Computed values

* elementary step cyclo[C(CH2CH3)CH2CH2CH2CH2]* → cyclo[C(CH2CH3)CH2CH2CH2CH]* + H* on the Ru(10-11) surface: r2SCAN+rVV10//rev-vdW-DF2 (remark: not checked against measurements) reaction energy (each species adsorbed separately) -0.86 eV
* the reaction CH2OH* → CHOH* + H* on Mo(110): rev-vdW-DF2 (remark: not checked against measurements) reaction energy (each species adsorbed separately) -0.22 eV
* methylated amorphous SiO2 with 2.8 × 10¹⁴ Si-CH3/cm² and 1.4 × 10¹⁴ OH/cm² (SiOCH model), reaction [C2H3O2]* + Ru(PhEt)(Et-chd) → [C2H3O2]Ru(PhEt)* + Et-chd (Ru(PhEt)(Et-chd) = (1-ethyl-1,4-cyclohexadiene)(ethylbenzene)ruthenium) at a full inhibitor layer of acetic acid (bound by AcOH + OH* → C2H3O2* + H2O; 0.7 per nm²), 1.45 nm² supercell: rev-vdW-DF2//r2SCAN+rVV10 (remark: not checked against measurements; one patch of a glass that a learned potential made; the slab may have a lower form) reaction energy (from the separated reactants to the separated products) 2.93 eV